DFT results

aqueous [Al(H2P2O7)(H2O)5]⁺, octahedral, singlet, ligand bound by 1 phosphoryl O, protonated at phosphoryl O ×2; ligand, in any protonation state: pyrophosphate
functional: B3LYP-D4/C-PCM with no outer waters
bond length from Al to the ligand's phosphoryl O: 1.832 Å
shortest Al–O(water) distance: 1.914 Å
longest Al–water bond distance: 1.936 Å